Computed values

- TaCuZn in I4mm: DFT (r2SCAN) Bader volume averaged over Ta sites 15.9 Å³, Bader volume averaged over Cu sites 13.5 Å³, Bader volume averaged over Zn sites 13.5 Å³
- orthorhombic Os3MgB4 in Cmcm: DFT (r2SCAN) Bader volume averaged over Mg sites 5.1 Å³, Bader volume averaged over Os sites 16.3 Å³, Bader volume averaged over B sites 7.5 Å³